Calculated properties

formula  space group  functional  shear modulus G [GPa]  Young modulus [GPa]
hexagonal Ti6C5Sb  #194  r2SCAN  142  347
tetragonal WTa3Sn2MgLiO16  #113  r2SCAN  86  219
orthorhombic Ta7Ni3O20  #35  r2SCAN  88  231
orthorhombic SnCa  #63  PBEsol  24  60
cubic AlLa3O  #221  r2SCAN  41  103
orthorhombic AlCu6Ni10W  #25  r2SCAN  80  213
orthorhombic NiCaO3  #62  r²SCAN+U  65  170
orthorhombic Ti2GeO6  #60  r2SCAN  110  286
orthorhombic ZnMgS2  #33  r2SCAN  26  70
tetragonal Y2LaCsF10  #139  r²SCAN+rVV10  43  111
trigonal SnGa3InTa14C10  #156  r2SCAN  131  328
tetragonal Ga2PtIrMg3Li  #115  r²SCAN+rVV10  37  100